Simulation summary

crystal	system	theory	remark	result
amorphous InGaZnO4 of low density (5.24 g/cm³)	Ga atom (bonded to 4 O; 3.85 Å from the defect) at an O vacancy (charge +2; the missing O was bonded to 2 In and 2 Zn; nearest metals Zn at 2.3 Å, In at 2.5 Å, Zn at 3.1 Å, Ga at 3.3 Å and In at 3.3 Å)	r²SCAN	such values missed their lab check; a learned potential made the glass	⁷¹Ga C_Q 15.7 MHz; quadrupolar asymmetry parameter ηQ 0.72
OH-terminated amorphous SiO2 (4.1 OH nm⁻²)	band of the O-H stretch of OH bonded to Si (2 modes per cell) at the reacting site before the step O-H* + SiH3(NiPr2) → O-SiH3* + HNiPr2, 1.5 nm² per periodic cell	GGA-PBEsol	not checked against measurements; one small patch, and a learned potential made the glass	absolute IR intensity A per cell (E-field perpendicular to the surface) 120 km/mol
gas-phase dissociative electron attachment e⁻ + GaMeBr2 → GaMeBr + Br⁻	-	CCSD(T)//ωB97X-D3(BJ)	not checked against measurements	thermochemical threshold Eth(0 K) 0.53 eV
B2H6 adsorbed on the clean W(110) surface	intact molecule, surface coverage 0.88 nm^-2	RPBE	partly dissociated, with a bond stretched by over 18%; at best metastable, as a reacted form is lower in r2SCAN+rVV10	shortest H_ads–W_surf bond distance 1.81 Å
α-aluminum oxide	complex of an Al vacancy and Ge on the Al site, charge 0, spin 1, about C1 symmetry, nucleus: O with 3 Al at 1.77 to 1.85 Å, 3.11 Å from the atom with the most spin	HSE06	the ground state is unsure	atomic p spin population ρp (PAW sphere) 0.048 electrons
gaseous Ru(chd)(CO)⁻	anion of: carbonyl(1,3-cyclohexadiene)ruthenium	ωB97M-V//ωB97X-D3(BJ)	-	ground-state spin multiplicity (2S + 1) 2
the aqueous cleavage of the Si-N bond of Si(NHSiH3)3-NH2 (a cluster model of silicon nitride) by water (helped by H2SO4)	3 further explicit waters, etchant at 1 mol/L, its parts already together, an alternative to the lowest path found, associative path	ωB97M-V/SMD//B3LYP-D4	this method missed its lab check; ωB97M-V's Si-N barriers are far below those from measured etch rates	ΔG‡(25 °C, largest rise from reactants or any earlier minimum) 45.6 kJ/mol
scission of a ring bond in cyclo[C(CHC)CHCHCHCH]*, yielding CHCHCHCHCCHC*, on Rh(111)	-	r2SCAN+rVV10//rev-vdW-DF2	not checked against measurements; the slab's lower magnetic state isn't used	ΔE_rxn (species adsorbed separately) 0.23 eV
chromium–molybdenum neutral-atom pair in isolation	lowest of the calculated electronic states	scalar-relativistic r2SCAN	-	highest occupied one-electron energy level at an internuclear separation of 0.6 Å -2.64 eV; highest occupied one-electron energy level at an internuclear separation of 0.7 Å -3.77 eV; highest occupied one-electron energy level at an internuclear separation of 0.8 Å -3.95 eV; highest occupied one-electron energy level at an internuclear separation of 0.9 Å -3.86 eV; highest occupied one-electron energy level at an internuclear separation of 1 Å -3.79 eV; highest occupied one-electron energy level at an internuclear separation of 1.1 Å -3.76 eV
Si27C18O45H54 supercell representing low-k OSG (SiCOH) with 2 terminal methyls per 3 Si	reaction Si-O + HCl → Si-Cl + H-O of one molecule with one Si-O bond, a single typical 1.62 Å bond between the attacked Si (bound to 4 O) and the leaving O (bound to 2 Si, bond angle 139°)	r2SCAN on r2SCAN+rVV10 geometries	barely checked against measurements; the glass is a bond-switching model; probably about 0.2 eV too low, to judge by coupled cluster on molecules	transition state energy ETS (referenced to the free gas and pristine glass) 1.52 eV; transition-state energy above the molecule's lowest state beside the bond 1.71 eV
amorphous indium zinc oxide with an atomic In:Zn ratio of 1:1	O atom (bonded to 1 In and 3 Zn; 3.57 Å from the defect) at interstitial H (charge +1; as a hydroxyl; nearest metals Zn at 2.4 Å, In at 2.5 Å, Zn at 2.6 Å, In at 2.6 Å and In at 2.7 Å)	LAK on r2SCAN geometries	such values missed their lab check; a learned potential made the glass	¹⁷O quadrupole coupling C_Q (eQV_zz/h) 2.93 MHz
free-standing (111) slab of polar orthorhombic (Pca21) ZrO2 with 5 cation layers	polar axis along c, 2 H2O adsorbed on each surface and 1 H⁺ transferred from the positive to the negative surface per 46 Å² cell	r2SCAN+rVV10	not checked against measurements; sensitive to the arrangement of H; the k-mesh can miss a band edge	ionization energy at the positive polar face 6.17 eV; ionization energy (IE) at the face with negative polarization charge 6.65 eV; depth of the conduction band minimum below the vacuum level of the positive polar face 1.79 eV; E_vac − E_CBM at the negative polar face 2.26 eV; theoretical band gap Eg (counting any surface states) 4.39 eV